Computed values

r2SCAN+rVV10 run on MoLi2Te4 [I-42m, tetragonal], pressurized to 3 GPa finished: cell length a = 6.140 Å, lattice parameter c = 10.44 Å, density = 5.236 g/cm^3, mean nearest-neighbour distance = 2.568 Å, shortest Mo–neighbor distance in the first coordination shell = 2.532 Å, longest Mo bond length in the first coordination shell = 2.532 Å
r²SCAN run on In3HfTi12 [Imm2, orthorhombic], pressurized to 3 GPa finished: cell length a = 5.906 Å, b = 9.478 Å, lattice parameter c = 10.15 Å, density = 6.414 g/cm^3, mean nearest-neighbour distance = 2.892 Å, shortest Hf–neighbor distance in the first coordination shell = 2.912 Å